r²SCAN run on ordered In0.6Ga0.2Al0.2Sb (Pm) finished: average bond length from Ga to its 4 closest atoms = 2.691 Å, average bond length from In to its 4 closest atoms = 2.816 Å
DFT-LDA run on ScInGaAlO6 (Cm) finished: average bond length from Ga to its 4 closest atoms = 1.854 Å, average bond length from In to its 4 closest atoms = 2.071 Å
GGA-PBEsol run on ordered In0.625Ga0.125Al0.25As (Pm) finished: average bond length from Ga to its 4 closest atoms = 2.482 Å, average bond length from In to its 4 closest atoms = 2.622 Å
GGA-PBE run on In3GaAl2As2Sb4 (Cm) finished: average bond length from Ga to its 4 closest atoms = 2.619 Å, average bond length from In to its 4 closest atoms = 2.783 Å
GGA-PBEsol run on ordered In0.4Ga0.6P0.4As0.6 (Cm) finished: average bond length from Ga to its 4 closest atoms = 2.426 Å, average bond length from In to its 4 closest atoms = 2.583 Å
GGA-PBEsol run on In3GaAl2P2As4 (P1) finished: average bond length from Ga to its 4 closest atoms = 2.442 Å
GGA-PBE run on ordered Ba0.5Sr0.5Ga4 (C2/m) finished: average bond length from Ga to its 4 closest atoms = 2.677 Å
GGA-PBEsol run on ordered In0.4Al0.4Ga0.2As (C2) finished: average bond length from Ga to its 4 closest atoms = 2.460 Å, average bond length from Al to its 4 closest atoms = 2.464 Å
GGA-PBEsol run on ordered In0.5GaAl0.5O3 (Cm) finished: average bond length from Ga to its 4 closest atoms = 1.855 Å, average bond length from In to its 4 closest atoms = 2.124 Å
GGA-PBE run on indium gallium aluminum phosphide (In2Ga3AlP6) (Pm) finished: average bond length from Ga to its 4 closest atoms = 2.412 Å, average bond length from In to its 4 closest atoms = 2.540 Å
GGA-PBEsol run on indium aluminum gallium nitride (In3Al2GaN6) (Cm) finished: average bond length from Ga to its 4 closest atoms = 1.994 Å, average bond length from Al to its 4 closest atoms = 1.922 Å
GGA-PBE run on InGa2AlSb4 (Cm) finished: average bond length from Ga to its 4 closest atoms = 2.703 Å, average bond length from In to its 4 closest atoms = 2.835 Å
GGA-PBEsol run on ordered InAl0.5Ga0.5O3 (Cm) finished: average bond length from Ga to its 4 closest atoms = 1.850 Å, average bond length from Al to its 4 closest atoms = 1.804 Å
GGA-PBE run on ordered Ga0.4Al0.6P0.4As0.6 (Cm) finished: average bond length from Ga to its 4 closest atoms = 2.443 Å
r²SCAN run on In5GaAsSb5 (Cm) finished: average bond length from Ga to its 4 closest atoms = 2.654 Å, average bond length from In to its 4 closest atoms = 2.807 Å
GGA-PBEsol run on beta-Ga2O3 finished: average bond length from Ga to its 4 closest atoms = 1.907 Å
GGA-PBEsol run on In2Sc2GaAlN6 (Cm) finished: average bond length from Ga to its 4 closest atoms = 1.972 Å, average bond length from Sc to its 4 closest atoms = 2.085 Å
GGA-PBE run on InGa2Al4PAs6 (Cm) finished: average bond length from Ga to its 4 closest atoms = 2.476 Å, average bond length from In to its 4 closest atoms = 2.619 Å
r²SCAN run on InGa2AsP2 (Cc) finished: average bond length from Ga to its 4 closest atoms = 2.399 Å, average bond length from In to its 4 closest atoms = 2.575 Å
r²SCAN run on ordered In0.4Ga0.6P0.4Sb0.6 (Imm2) finished: average bond length from Ga to its 4 closest atoms = 2.560 Å
r²SCAN run on In4GaB3Al2Sb10 (C2) finished: average bond length from Ga to its 4 closest atoms = 2.702 Å, average bond length from B to its 4 closest atoms = 2.353 Å
GGA-PBE run on Al2Ga2SbAs3 (Cmm2) finished: average bond length from Ga to its 4 closest atoms = 2.549 Å
GGA-PBE run on ordered In0.25Ga0.25Al0.5P0.75As0.25 (Cm) finished: average bond length from Ga to its 4 closest atoms = 2.407 Å, average bond length from In to its 4 closest atoms = 2.572 Å
GGA-PBE run on In2GaAl3P6 (Cm) finished: average bond length from Ga to its 4 closest atoms = 2.380 Å, average bond length from In to its 4 closest atoms = 2.542 Å
GGA-PBEsol run on ordered In0.25Al0.25Ga0.5As0.25P0.25Sb0.5 (Cm) finished: average bond length from Ga to its 4 closest atoms = 2.551 Å, average bond length from Al to its 4 closest atoms = 2.563 Å
GGA-PBE run on scandium gallium oxide (ScGaO3) (Cm) finished: average bond length from Ga to its 4 closest atoms = 1.960 Å
GGA-PBEsol run on ordered Al2.5Ga1.5CO4 (P1) finished: average bond length from Ga to its 4 closest atoms = 1.912 Å
GGA-PBEsol run on InGaAl4As4Sb2 (Cm) finished: average bond length from Ga to its 4 closest atoms = 2.550 Å, average bond length from In to its 4 closest atoms = 2.686 Å
GGA-PBE run on ordered Al0.5Ga0.5P0.25As0.5Sb0.25 (P2) finished: average bond length from Ga to its 4 closest atoms = 2.519 Å, average bond length from Al to its 4 closest atoms = 2.510 Å
GGA-PBEsol run on GaBAl2N4 (Pm) finished: average bond length from Ga to its 4 closest atoms = 1.916 Å, average bond length from B to its 4 closest atoms = 1.674 Å
GGA-PBE run on ordered In0.5Ga0.5Al2BP4 (Pm) finished: average bond length from Ga to its 4 closest atoms = 2.336 Å, average bond length from In to its 4 closest atoms = 2.532 Å
r²SCAN run on Ga3AsP2 (Cc) finished: average bond length from Ga to its 4 closest atoms = 2.391 Å